Compound  System  Theory  Wiberg bond order from Ce to the ligand's carboxyl O  Wiberg bond order from Ce to the ligand's alcohol OH  Wiberg bond order from Ce to the ligand's amine N  Lowest Wiberg bond order from Ce to water  Highest Wiberg bond order from Ce to water
aqueous [Ce(C3H6NO3)(H2O)6]²⁺  capped square antiprismatic, doublet, ligand bound by 1 alcohol OH, 1 amine N and 1 carboxyl O, protonated at coordinated alcohol O; ligand, in any protonation state: L-serinate  ωB97M-V/SMD//B3LYP-D4 with no outer waters  0.42  0.28  0.33  0.28  0.30